First-principles data

| formula | symmetry | system | theory | remark | energy of substitution [eV] |
|---|---|---|---|---|---|
| InCo4Se8 | I-4m2 | S_Se (3-fold site), 1-in-16 replacement | r²SCAN | - | -0.10 |
| YAsTe | Pnma | Bi substituting for Te, 1 in 8 | DFT-LDA | doubtful | 1.70 |
| stannite SnCdCu2Te4 | - | Si_Cd, 1-in-4 replacement | r²SCAN | doubtful | 2.12 |
| Rh5PtAl6 | C2/m | Cd substituting for Al (next to 6 Al, 2 Pt and 6 Rh), 1 in 18 | BEEF-vdW | - | 1.97 |
| TaPtS2Se2 | P3m1 | Fe substituting for Ta, 1 in 4 | r²SCAN | doubtful: it includes the strain energy of another functional's geometry | 2.14 |
| LaThPt4Si4 | C2/m | Ga substituting for Si (site 2 of 2), 1 in 12 | HSE | doubtful: it includes the strain energy of another functional's geometry | 0.11 |
| Al3In3N2As4 | P3m1 | Ge_As (site 3 of 4), 1-in-12 replacement | TM | doubtful: it includes the strain energy of another functional's geometry | 1.80 |
| Al2In2P3As | Fmm2 | Te_As, 1-in-4 replacement | HSE | - | 1.39 |
| Ga5Al2Sb7 | I-4m2 | As substituting for Sb (site 4 of 4), 1 in 14 | HSE | - | -0.24 |
| InGaAl2O6 | R-3 | Cd substituting for In, 1 in 4 | DFT-LDA | doubtful: it includes the strain energy of another functional's geometry | 2.97 |
| Re3As7 | Im-3m | Sn_As (next to 1 As and 3 Re), 1-in-28 replacement | HSE | doubtful: it includes the strain energy of another functional's geometry | -0.20 |
| TiZrHf2N4 | P3m1 | O_N (next to 6 Hf), 1-in-16 replacement | GGA-PBEsol | - | -1.50 |
| Ti2TaCo3 | P4/mmm | Hf substituting for Ti, 1 in 8 | PET-OMat-S (machine-learned potential) | - | 0.33 |
| CdSiP2 | I-42d | Zn_Si, 1-in-8 replacement | PET-OMat-S (machine-learned potential) | - | 1.12 |
| β-As2Te3 | R-3m | Ag_As, 1-in-14 replacement | r2SCAN+D3(BJ) | - | 0.22 |
| KLaTa2O6 | Fm-3m | Ca substituting for K, 1 in 4 | r²SCAN | - | 0.08 |
| In2ZnMg5 | C2/m | Pb_In, 1-in-8 replacement | r2SCAN+SOC | doubtful: it includes the strain energy of another functional's geometry | 0.24 |
| Pt4Pd3Al | C2/m | Cd substituting for Al, 1 in 4 | optB86b-vdW | doubtful: it includes the strain energy of another functional's geometry | 2.13 |
| Re2S3Te | P-1 | Cl_S (site 2 of 3), 1-in-18 replacement | r2SCAN+rVV10 | doubtful: it includes the strain energy of another functional's geometry | 1.62 |
| MgNi2O4 | I41/amd | Ca substituting for Mg, 1 in 4 | r²SCAN | doubtful | 0.00 |
| Y2LaMg9 | R-3m | K_La, 1-in-4 replacement | mBEEF | doubtful: it includes the strain energy of another functional's geometry | 1.13 |
| ZrCuSn | P-6m2 | Pb substituting for Sn, 1 in 12 | SOGGA | doubtful: it includes the strain energy of another functional's geometry | 1.01 |
| β-MoGe2 | I4/mmm | Ta substituting for Mo, 1 in 9 | PET-MAD-S 1.6 (machine-learned potential) | - | 0.16 |
| AlRh3 | I4/mmm | Ge_Al, 1-in-8 replacement | r²SCAN | - | 1.06 |
| SnAl4O7 | Pmn21 | P substituting for O (site 4 of 4), 1 in 28 | r²SCAN | - | 7.41 |
| La2Zn4SnGe3 | C222 | In substituting for Ge (4-fold site), 1 in 9 | optB88-vdW | doubtful: it includes the strain energy of another functional's geometry | 0.05 |
| AgTeO3 | P21/m | Cd_Ag (6-fold site), 1-in-8 replacement | MACE-MPA-0 (machine-learned potential) | - | -1.49 |
| Sr3NBi | P63/mmc | S_N, 1-in-6 replacement | r2SCAN+D3(BJ) | doubtful | -1.25 |
| W2S3Te | - | Bi_W (next to 5 S and 1 Te) in a sheet, 1-in-12 replacement | HSE | - | 5.00 |
| cristobalite-type GeO2 | P41212 | Ir_Ge, 1-in-8 replacement | OFR2 | doubtful: it includes the strain energy of another functional's geometry | 5.44 |
| Sn3PdSr | I4mm | Zr_Sr, 1-in-5 replacement | optB88-vdW | doubtful: it includes the strain energy of another functional's geometry | 2.91 |
| chalcopyrite CuAlSe₂ | - | B-on-Cu substitution, sublattice concentration 1/8 | r2SCAN+rVV10 | doubtful: it includes the strain energy of another functional's geometry | 4.53 |